[DFT-PBEsol] TaSn3S6Se2, neutral Sn vacancy (VSn) (next to 6 S) in a sheet, 36-site supercell, all Δμ = 0 relative to the elemental phases: defect formation energy = 3.4 eV
[WC] PdAu3Cu2In3 [P-62m], neutral Cu vacancy, 27-atom cell, from the pure elements (remark: doubtful: it includes the strain energy of another functional's geometry): defect formation energy = 0.1 eV
[DFT-PBEsol] Ti3Ta2Ge3 [P63/mcm], neutral Ti-on-Ge antisite, 32-atom cell, from the pure elements: defect formation energy = 2.4 eV
[MACE-MPA-0 (machine-learned potential)] Mg3Y3RhCuZn [P3, no. 143], neutral Rh antisite on the Mg site (RhMg), 27-site supercell, all Δμ = 0 relative to the elemental phases: defect formation energy = -0.5 eV
[r2SCAN+D4] Au6Si [P4/mmm, no. 123], neutral Si vacancy (VSi), Si-rich limit, 28-atom supercell (remark: doubtful): defect formation energy = 0.5 eV
[r2SCAN+D3(BJ)-ATM] In2Ga2As3Sb [Pmm2], neutral Ga vacancy (next to 4 As), 32-atom cell, from the pure elements (remark: doubtful: it includes the strain energy of another functional's geometry): defect formation energy = 3.0 eV
[PET-OMat-S (machine-learned potential)] Rb2CaZn2Se4 [C2/m, no. 12], neutral native Zn interstitial (Zn_i), 36-site supercell, all Δμ = 0 relative to the elemental phases: defect formation energy = 1.7 eV
[DFT-HSE06] TiNb2Al2 [P4/mbm, no. 127], neutral H in an interstitial position (H_i), 30-site supercell, all Δμ = 0 relative to the elemental phases (remark: doubtful: it includes the strain energy of another functional's geometry): defect formation energy = -1.1 eV